An O atom (neighbours In at 2.11 Å (which has 5 O), In at 2.25 Å (6 O), In at 2.27 Å (6 O), In at 2.39 Å (6 O)) in amorphous InGaZnO4 (cooled at 270 K/ps) (defect-free, quenched sample 3, 1 eV broadening, energy scale calibrated to ZnO's measured peak) was studied in r²SCAN with a full core hole (remark: such values missed their lab check; a learned potential made the glass), where its oxygen K-edge photoabsorption onset (defined by σ reaching 0.25 Mb) equals 531.31 eV, its O K-edge XAS centroid (528–548 eV) equals 537.90 eV, its energy of the 1st of 3 peaks in the oxygen K-edge X-ray absorption spectrum equals 532.9 eV, its O K-edge absorption peak energy (2nd of 3 peaks) equals 537.3 eV and its O K-edge absorption peak energy (3rd of 3 peaks) equals 545.7 eV.